Simulation summary

Nb(OEt)5 adsorbed on bare Cu(111), coverage 0.67 per nm², intact / vdW-DF2 / shortest adsorbate–surface O–Cu distance: 2.26 Å